Simulation summary

formula	case	theory	result
tetragonal (P42/nmc) ZrO2 with Ce on 6.25% of the cation sites, with the dopants filling adjacent cation planes in turn, normal to the polar phase's c axis	stress-free, Zr30Ce2O64 cell	r2SCAN+rVV10	average effective coordination number of Ce 7.7; mean bond length at Ce sites 2.296 angstrom; average effective coordination number of Zr 6.7; mean bond length at Zr sites 2.158 angstrom; average effective coordination number of O 3.4; mean bond length at O sites 2.166 angstrom
polar orthorhombic (Pca21) Hf0.5Zr0.5O2 with Ce on 6.25% of the cation sites	clamped to the polar phase's (111) plane at -3% biaxial strain, in its own lowest orientation, one quasi-random Hf15Zr15Ce2O64 cell	r2SCAN+rVV10	average effective coordination number of Ce 6.7; mean bond length at Ce sites 2.245 angstrom; average effective coordination number of Hf 6.7; mean bond length at Hf sites 2.112 angstrom; average effective coordination number of Zr 6.8; mean bond length at Zr sites 2.125 angstrom